Calculated properties

DFT (r2SCAN) run on trigonal As1 Cu1 Lu1 P1 Zn1 (space group P3m1, No. 156), (112̄0) face finished: surface energy = 1.02 J/m²
DFT (PBEsol) run on trigonal B2 Li1 Mg6 (space group P3m1, No. 156), (0001) face finished: surface energy = 0.37 J/m²
DFT (r2SCAN) run on rhombohedral ordered ZnGa₁.₂₅Al₀.₇₅O₄ (space group R3̄m, No. 166), (101̄7) face (remark: may be polar) finished: surface energy = 1.65 J/m²
DFT (r2SCAN) run on orthorhombic As2 Cd1 Mg2 (space group Ibca, No. 73), (1 1 0) face finished: surface energy = 0.65 J/m²
DFT (r2SCAN) run on monoclinic F17 K3 Pb5 Th1 (space group Pm, No. 6), (1 3 1̄) face finished: surface energy = 0.38 J/m²
DFT (r2SCAN) run on La2O3 (space group R-3c), (01-12) surface finished: surface energy = 0.78 J/m²
DFT (r2SCAN) run on tetragonal Ba2 In1 Nb2 O12 Pb1 Ti2 (space group P4̄m2, No. 115), (1 0 2) face finished: surface energy = 0.90 J/m²
DFT (r2SCAN) run on hexagonal B5 C1 Sc3 (space group P6̄2m, No. 189), (213̄1) face finished: surface energy = 2.61 J/m²